DFT results

With DFT (r2SCAN), we obtain for Ag diffusion along the coincidence interface of Cu(111) with Ti(0001) (matched at 4:3 surface cells, rotated by 30°, Ti strained by -0.6% and -0.6%) (remark: this method missed its lab check; an idealized interface) an Ag–V pair migration energy along [-101] (Cu sites) of 0.83 eV and an Ag–V pair migration energy along [1-21] (Cu sites) of 0.83 eV.